Relaxed structures from a DFT study of Cu on Ga's site at the perfect screw dislocation in GaAs (F-43m)

They can include metastable forms and reference structures, such as a clean host or a free molecule. Learned potentials proposed many of the starting structures, and made any amorphous part.

The defect in the dipole's cell (As288CuGa287, charge -1, net moment 1 μB), relaxed in r2SCAN:
576
Lattice="21.2493 -19.6576 2.0034 20.655 19.6576 -2.0062 0 0 16.0337" pbc="T T T"
Ga 30.109 10.243 -0.975
As 27.778 9.473 -0.756
Ga 13.836 6.885 -0.679
As 13.842 9.34 -0.747
As 25.466 6.194 -0.568
Ga 16.153 10.178 -0.599
Ga 23.124 10.264 -0.57
As 16.15 12.635 -0.564
Ga 25.431 13.563 -0.594
As 18.51 6.122 -0.506
Ga 20.819 6.965 -0.489
As 20.81 9.421 -0.531
As 23.115 12.72 -0.509
Ga 18.459 13.476 -0.475
Ga 18.538 3.668 -0.362
As 18.434 15.93 -0.33
Ga 20.734 16.783 -0.297
Ga 40.72 0.4 0.023
As 20.65 19.232 -0.033
As 27.926 -0.374 0.085
Ga 5.753 0.479 0.106
As 25.706 -3.663 0.4
Ga 14.126 -2.955 0.383
As 5.684 2.925 0.383
Ga 35.967 3.604 0.41
Ga 28.008 -2.784 0.482
As 33.657 2.728 0.543
Ga 7.994 3.73 0.623
As 11.856 -3.873 0.714
As 7.999 6.188 0.732
As 30.396 -6.939 0.844
Ga 11.816 -6.288 0.778
Ga 31.286 6.959 0.884
As 10.334 9.404 0.982
As 31.292 9.416 0.978
As 9.463 -6.962 1.123
Ga 10.328 6.942 1.058
Ga 32.7 -6.126 1.19
Ga 28.936 3.772 1.169
As 28.95 6.22 1.205
Ga 12.663 10.178 1.204
As 32.676 -3.632 1.269
As 12.729 2.783 1.321
Ga 26.617 10.29 1.289
As 15.018 6.088 1.37
Ga 24.301 7.003 1.445
As 17.324 9.378 1.422
As 24.297 9.459 1.419
As 26.619 12.749 1.363
Ga 14.976 13.454 1.423
Ga 7.048 -2.764 1.526
Ga 15.032 3.628 1.515
As 21.991 6.159 1.524
Ga 17.331 6.921 1.473
Ga 19.636 10.218 1.473
As 19.626 12.673 1.522
Ga 21.936 13.516 1.52
As 4.742 -3.636 1.584
Ga 35.011 -2.91 1.58
As 26.646 2.931 1.567
As 10.707 -0.564 1.659
As 19.713 2.851 1.679
Ga 22.012 3.703 1.662
As 21.901 15.968 1.676
As 34.839 -0.462 1.871
Ga 12.948 0.363 1.9
Ga 26.617 0.484 1.882
As 17.522 -0.456 2.011
As 24.36 -0.394 2.015
Ga 2.271 0.438 2.005
Ga 19.806 0.403 1.967
Ga 37.184 0.375 1.994
As 6.934 -0.329 2.068
As 20.005 -16.807 2.284
Ga 22.309 -15.955 2.302
As 22.204 -3.69 2.301
Ga 17.576 -2.907 2.275
Ga 24.508 -2.839 2.335
As 22.284 -13.501 2.441
As 19.925 -6.989 2.447
As 15.279 -3.758 2.401
As 37.161 2.816 2.369
Ga 4.534 3.727 2.404
Ga 17.625 -12.746 2.485
Ga 24.596 -12.664 2.517
As 17.621 -10.287 2.541
As 24.592 -10.205 2.549
Ga 19.935 -9.446 2.493
Ga 15.286 -6.208 2.535
Ga 22.235 -6.145 2.452
As 15.308 -13.587 2.579
As 26.906 -6.906 2.616
As 29.241 -3.633 2.639
Ga 10.623 -2.901 2.639
Ga 26.905 -9.361 2.684
As 9.175 3.042 2.698
Ga 32.519 3.613 2.685
Ga 12.969 -9.475 2.753
As 12.975 -7.03 2.773
Ga 29.239 -6.106 2.802
As 32.469 6.085 2.813
Ga 9.044 0.634 2.997
Ga 30.112 10.26 3.034
As 11.523 6.113 3.127
As 33.914 -7.024 3.187
Ga 8.293 -6.086 3.192
As 30.131 3.011 3.18
Ga 11.531 3.646 3.221
Ga 27.781 7.01 3.247
Ga 13.841 6.917 3.329
As 13.833 9.379 3.258
As 27.785 9.467 3.262
As 8.317 -3.618 3.37
Ga 31.533 -2.956 3.359
As 25.465 6.195 3.448
Ga 16.152 10.191 3.407
Ga 23.121 10.258 3.439
As 16.144 12.649 3.439
Ga 25.429 13.556 3.409
As 18.505 6.114 3.501
Ga 20.814 6.959 3.518
As 20.808 9.415 3.476
As 23.114 12.712 3.498
Ga 18.456 13.486 3.532
As 36.215 -3.747 3.556
Ga 3.549 -2.833 3.648
As 16.225 2.81 3.579
Ga 18.53 3.657 3.647
Ga 25.477 3.742 3.57
Ga 38.518 -2.902 3.69
As 23.178 2.89 3.691
As 18.43 15.941 3.677
Ga 20.733 16.792 3.714
Ga 29.824 0.738 3.806
As 38.442 -0.451 3.932
Ga 16.292 0.37 3.95
As 13.987 -0.487 4.014
As 3.386 -0.394 3.983
As 20.95 -0.424 4.009
As 27.742 -0.398 3.996
Ga 23.223 0.442 3.981
Ga 33.903 0.399 4.049
Ga 40.74 0.402 3.995
As 20.643 19.241 3.983
Ga 5.657 0.433 4.071
As 23.477 -16.771 4.284
Ga 18.822 -16.001 4.319
As 18.736 -3.728 4.3
Ga 21.034 -2.874 4.272
Ga 18.759 -6.182 4.443
As 25.682 -3.651 4.418
Ga 14.083 -2.929 4.381
As 5.715 2.904 4.387
Ga 35.994 3.638 4.44
As 18.8 -13.545 4.468
As 25.76 -13.475 4.529
Ga 21.114 -12.701 4.455
As 21.104 -10.245 4.499
Ga 23.419 -9.406 4.539
As 16.451 -7.024 4.53
As 23.407 -6.948 4.484
Ga 28.004 -2.847 4.533
As 31.697 -0.613 4.469
Ga 14.141 -12.767 4.629
Ga 16.454 -9.478 4.561
Ga 25.721 -6.111 4.579
As 33.681 2.8 4.626
Ga 28.072 -12.649 4.705
As 14.141 -10.314 4.71
As 28.073 -10.198 4.712
As 11.756 -3.667 4.693
Ga 8.007 3.827 4.678
Ga 11.768 -6.14 4.771
As 7.988 6.252 4.756
Ga 30.403 -9.433 4.941
As 30.411 -6.977 4.864
Ga 31.29 6.936 4.89
As 10.34 9.403 4.997
As 31.286 9.399 4.977
As 9.456 -6.935 5.14
Ga 10.336 6.943 5.071
Ga 32.764 -6.308 5.194
As 28.96 6.17 5.218
Ga 12.667 10.171 5.247
As 32.807 -3.886 5.278
As 12.727 2.739 5.338
Ga 28.931 3.715 5.341
Ga 26.606 10.299 5.291
As 15.015 6.074 5.371
As 17.323 9.377 5.425
As 24.293 9.456 5.429
As 26.608 12.752 5.374
Ga 14.984 13.442 5.446
Ga 7.067 -2.802 5.513
Ga 9.069 0.516 5.54
Ga 15.024 3.609 5.525
As 21.983 6.159 5.534
Ga 17.326 6.917 5.48
Ga 24.293 7 5.46
Ga 19.636 10.219 5.479
As 19.63 12.677 5.525
Ga 21.943 13.523 5.525
As 4.75 -3.652 5.586
Ga 35.08 -2.953 5.582
As 26.622 2.917 5.597
As 19.706 2.85 5.689
Ga 22.006 3.704 5.676
As 21.918 15.979 5.678
As 35.139 -0.501 5.92
As 17.489 -0.46 5.98
As 6.854 -0.384 6.009
As 24.37 -0.393 6.029
Ga 12.827 0.304 6.019
Ga 2.288 0.436 6.045
Ga 19.769 0.4 5.96
Ga 37.385 0.38 6.008
Ga 26.64 0.482 5.983
As 20.004 -16.809 6.287
Ga 22.31 -15.963 6.307
As 22.198 -3.689 6.317
Ga 17.553 -2.908 6.274
As 22.286 -13.507 6.449
As 15.256 -3.757 6.39
Ga 24.499 -2.838 6.368
As 37.197 2.813 6.376
Ga 4.542 3.72 6.386
Ga 17.63 -12.733 6.497
Ga 24.599 -12.67 6.529
Ga 19.935 -9.44 6.504
As 19.923 -6.985 6.459
Ga 15.273 -6.208 6.533
Ga 22.233 -6.144 6.466
As 15.315 -13.565 6.602
As 17.621 -10.278 6.554
As 24.588 -10.214 6.559
As 26.896 -6.937 6.622
As 29.229 -3.681 6.645
As 9.169 2.829 6.63
Ga 12.958 -9.472 6.731
Ga 26.906 -9.395 6.692
As 12.955 -7.019 6.727
Ga 29.221 -6.141 6.803
Ga 10.631 -2.927 6.825
Ga 32.428 3.644 6.77
As 32.459 6.107 6.84
As 10.722 -0.515 6.934
As 31.674 -0.638 7.01
Ga 30.107 10.247 7.038
As 11.507 6.078 7.133
Ga 8.277 -6.077 7.214
Ga 31.578 -3.068 7.192
Ga 11.473 3.605 7.188
Ga 27.768 7.021 7.243
As 33.919 -7.034 7.261
As 30.121 2.848 7.297
Ga 13.834 6.874 7.335
As 13.843 9.33 7.267
As 27.776 9.469 7.252
As 8.293 -3.621 7.411
Ga 16.154 10.172 7.417
Ga 23.121 10.266 7.447
Ga 25.431 13.573 7.419
As 18.505 6.12 7.511
As 25.46 6.186 7.454
Ga 20.814 6.965 7.53
As 20.807 9.422 7.485
As 16.154 12.629 7.452
As 23.115 12.723 7.508
Ga 18.463 13.474 7.54
As 36.223 -3.761 7.594
As 16.229 2.808 7.594
Ga 25.473 3.733 7.618
Ga 38.523 -2.909 7.711
Ga 3.571 -2.821 7.652
As 23.169 2.888 7.704
Ga 18.526 3.665 7.658
As 18.443 15.929 7.686
Ga 20.743 16.785 7.717
Ga 33.838 0.333 7.866
As 14.13 -0.497 8.025
As 38.467 -0.461 8.001
As 3.506 -0.377 7.997
As 20.915 -0.422 8.012
As 27.778 -0.394 8.016
Ga 16.38 0.365 7.974
Ga 23.2 0.44 7.99
Ga 40.746 0.402 8.029
As 20.67 19.234 7.978
Ga 5.826 0.473 8.134
As 23.479 -16.77 8.293
Ga 18.842 -15.989 8.33
As 18.716 -3.721 8.305
Ga 21.016 -2.871 8.281
As 25.693 -3.662 8.426
Ga 14.098 -2.939 8.4
Ga 29.99 0.552 8.366
As 5.698 2.914 8.399
Ga 35.984 3.612 8.435
As 18.809 -13.537 8.475
As 25.768 -13.48 8.54
Ga 21.12 -12.698 8.461
As 21.107 -10.244 8.506
Ga 23.42 -9.406 8.548
As 16.436 -7.014 8.538
As 23.408 -6.951 8.492
Ga 18.746 -6.176 8.451
Ga 28.005 -2.819 8.53
Ga 14.132 -12.745 8.646
Ga 16.445 -9.469 8.571
Ga 25.722 -6.117 8.586
As 33.675 2.737 8.602
Ga 8.026 3.661 8.628
Ga 28.079 -12.646 8.749
As 14.123 -10.283 8.716
As 28.077 -10.194 8.738
As 11.824 -3.832 8.743
Ga 11.808 -6.247 8.79
As 8.015 6.137 8.752
As 30.407 -6.964 8.872
Ga 31.284 6.964 8.911
Ga 30.411 -9.428 8.955
As 10.336 9.386 9.004
As 31.29 9.42 8.991
As 9.462 -6.957 9.138
Ga 10.332 6.922 9.075
Ga 32.724 -6.185 9.217
As 28.941 6.249 9.216
Ga 12.668 10.154 9.226
As 32.725 -3.71 9.309
As 12.708 2.752 9.338
Ga 28.953 3.822 9.288
Ga 26.606 10.295 9.294
As 15.01 6.077 9.388
As 17.32 9.374 9.441
As 24.291 9.456 9.434
As 26.61 12.749 9.375
Ga 14.982 13.441 9.443
Ga 15.007 3.612 9.53
As 21.984 6.156 9.542
Ga 17.322 6.915 9.491
Ga 24.294 7 9.468
Ga 19.632 10.216 9.491
As 19.623 12.672 9.541
Ga 21.933 13.517 9.537
As 4.755 -3.627 9.604
Ga 35.048 -2.935 9.593
Ga 7.066 -2.748 9.559
As 26.664 2.905 9.603
As 19.703 2.848 9.701
Ga 22.004 3.7 9.692
As 21.899 15.969 9.696
As 10.65 -0.617 9.825
As 34.937 -0.487 9.902
Ga 12.872 0.318 9.936
As 17.49 -0.455 10.041
As 24.349 -0.394 10.03
Ga 2.296 0.435 10.013
Ga 19.78 0.401 10.005
Ga 26.621 0.438 9.979
Ga 37.25 0.376 10.004
As 6.991 -0.317 10.134
As 20.015 -16.806 10.299
Ga 22.319 -15.955 10.318
As 22.196 -3.691 10.316
Ga 17.561 -2.904 10.298
As 15.261 -3.748 10.418
Ga 24.496 -2.835 10.365
As 37.179 2.816 10.386
Ga 4.546 3.723 10.421
As 22.288 -13.5 10.457
Ga 17.627 -12.741 10.502
Ga 24.601 -12.667 10.533
Ga 19.933 -9.443 10.508
As 19.921 -6.988 10.461
Ga 22.23 -6.144 10.469
As 15.31 -13.582 10.599
As 17.619 -10.284 10.556
As 24.595 -10.207 10.566
As 26.911 -6.909 10.632
Ga 15.275 -6.198 10.556
As 29.271 -3.631 10.648
Ga 26.908 -9.366 10.701
Ga 10.627 -2.879 10.743
Ga 32.476 3.648 10.744
Ga 12.965 -9.464 10.769
As 12.964 -7.017 10.785
Ga 29.241 -6.101 10.811
As 9.178 2.99 10.753
As 32.479 6.114 10.839
Ga 30.052 0.608 10.954
Ga 30.111 10.26 11.049
As 33.925 -7.055 11.218
Ga 8.284 -6.092 11.21
Ga 9.12 0.593 11.216
As 30.132 3.024 11.247
Ga 11.52 3.63 11.234
As 11.522 6.101 11.151
Ga 31.591 -2.94 11.347
Ga 27.764 7.049 11.256
As 13.831 9.371 11.286
As 27.775 9.492 11.266
As 8.312 -3.634 11.405
Ga 13.838 6.909 11.351
Ga 16.149 10.187 11.428
Ga 25.423 13.55 11.424
As 18.499 6.11 11.519
As 25.465 6.188 11.46
Ga 20.809 6.956 11.537
As 20.804 9.413 11.493
Ga 23.117 10.256 11.455
As 16.141 12.644 11.465
As 23.109 12.71 11.514
As 36.227 -3.762 11.581
As 16.209 2.801 11.597
Ga 25.491 3.729 11.596
Ga 18.452 13.483 11.552
Ga 38.525 -2.907 11.707
Ga 3.548 -2.832 11.663
As 23.185 2.889 11.71
Ga 18.516 3.653 11.667
As 18.421 15.939 11.702
Ga 20.724 16.791 11.733
As 38.461 -0.456 11.957
As 3.385 -0.394 12.008
As 20.971 -0.42 12.028
As 27.939 -0.318 11.959
Ga 16.262 0.361 11.992
Ga 23.254 0.441 12.021
Ga 33.947 0.378 12.032
Ga 40.751 0.402 12.009
As 20.625 19.239 12.007
As 13.946 -0.49 12.075
Ga 5.659 0.432 12.092
As 31.745 -0.607 12.24
As 23.488 -16.773 12.299
Ga 18.834 -15.997 12.333
As 18.74 -3.725 12.314
Ga 21.038 -2.87 12.292
As 25.703 -3.633 12.422
Ga 14.084 -2.927 12.416
As 5.713 2.904 12.414
As 18.805 -13.541 12.482
As 25.765 -13.479 12.544
Ga 21.118 -12.697 12.469
As 21.108 -10.24 12.513
As 16.454 -7.018 12.543
As 23.414 -6.94 12.495
Ga 18.762 -6.177 12.46
Ga 28.01 -2.761 12.495
Ga 35.992 3.639 12.453
Ga 14.148 -12.752 12.649
Ga 16.459 -9.471 12.578
Ga 23.422 -9.398 12.552
Ga 25.727 -6.092 12.588
As 33.694 2.791 12.631
Ga 28.081 -12.665 12.713
As 14.146 -10.302 12.722
As 28.076 -10.21 12.724
Ga 8.003 3.832 12.697
Ga 11.77 -6.163 12.807
As 11.766 -3.701 12.751
As 7.986 6.256 12.777
As 30.408 -6.975 12.877
Ga 31.288 6.966 12.907
Ga 30.401 -9.43 12.953
As 10.337 9.411 13.013
As 31.293 9.42 12.993
Ga 10.334 6.95 13.084
As 9.452 -6.942 13.153
Ga 32.762 -6.311 13.21
As 28.948 6.244 13.21
As 32.806 -3.902 13.283
Ga 28.944 3.812 13.316
Ga 12.662 10.182 13.27
Ga 26.604 10.293 13.311
As 12.712 2.728 13.377
As 15.009 6.067 13.394
As 17.321 9.373 13.445
As 24.29 9.454 13.443
As 26.601 12.743 13.391
Ga 7.056 -2.817 13.524
Ga 15.019 3.599 13.548
As 21.986 6.158 13.549
Ga 17.322 6.912 13.499
Ga 24.296 7 13.47
Ga 19.634 10.216 13.497
As 19.626 12.673 13.544
Ga 14.974 13.45 13.467
Ga 21.938 13.519 13.543
As 4.739 -3.656 13.606
Ga 35.067 -2.958 13.592
As 26.664 2.921 13.605
As 19.708 2.85 13.702
Ga 22.009 3.703 13.687
As 21.906 15.974 13.697
Ga 9.005 0.576 13.76
As 35.136 -0.511 13.934
As 17.511 -0.462 13.993
As 24.487 -0.367 14.032
Ga 19.789 0.4 13.976
Ga 37.375 0.374 14.026
Ga 26.824 0.474 14.007
As 6.804 -0.399 14.063
Ga 12.843 0.314 14.125
Ga 2.265 0.438 14.06
As 20.01 -16.808 14.303
Ga 22.314 -15.961 14.32
As 22.222 -3.677 14.327
Ga 17.57 -2.909 14.294
As 15.275 -3.761 14.407
Ga 24.526 -2.813 14.375
As 37.195 2.811 14.389
Ga 4.532 3.729 14.403
As 22.288 -13.505 14.463
Ga 17.636 -12.73 14.511
Ga 24.6 -12.665 14.54
Ga 19.941 -9.435 14.518
As 19.934 -6.979 14.472
Ga 22.245 -6.133 14.478
As 15.323 -13.561 14.615
As 17.629 -10.274 14.568
As 24.588 -10.21 14.571
As 26.897 -6.929 14.629
Ga 15.285 -6.211 14.552
As 29.22 -3.652 14.623
Ga 26.906 -9.385 14.697
As 12.972 -7.031 14.75
As 9.158 2.891 14.694
Ga 12.97 -9.476 14.751
Ga 29.213 -6.106 14.802
As 31.561 -0.561 14.764
Ga 32.431 3.696 14.751
As 32.481 6.147 14.846
Ga 10.616 -3.013 14.861
Ga 31.559 -2.965 15.131
As 10.692 -0.584 15.102
Ga 8.271 -6.104 15.228
As 30.134 2.964 15.206
Ga 11.479 3.632 15.221
As 11.506 6.098 15.153
As 33.908 -7.022 15.286
Ga 27.778 7.027 15.264
As 8.273 -3.65 15.425
Cu 29.782 0.719 15.399
As 36.2 -3.753 15.619
As 16.241 2.812 15.612
Ga 25.476 3.74 15.588
Ga 38.502 -2.908 15.733
Ga 3.556 -2.825 15.668
As 23.177 2.889 15.711
Ga 33.707 0.299 15.808
As 38.436 -0.46 16.033
As 3.456 -0.382 16.019
As 20.958 -0.417 16.016
Ga 16.424 0.375 15.984
Ga 23.254 0.436 15.974
As 14.182 -0.508 16.054
As 23.473 -16.768 16.311
Ga 18.838 -15.99 16.344
As 18.738 -3.72 16.321
Ga 21.037 -2.866 16.291
As 18.809 -13.538 16.491
Ga 21.12 -12.698 16.476
As 21.108 -10.244 16.522
As 23.41 -6.951 16.507
Ga 18.762 -6.173 16.467
As 25.763 -13.47 16.554
Ga 16.459 -9.464 16.587
Ga 23.42 -9.405 16.562
As 16.453 -7.012 16.554
Ga 25.722 -6.113 16.595
Ga 14.148 -12.726 16.658
As 14.14 -10.273 16.735
As 28.073 -10.173 16.748
Ga 28.067 -12.621 16.756
Ga 30.408 -9.406 16.965
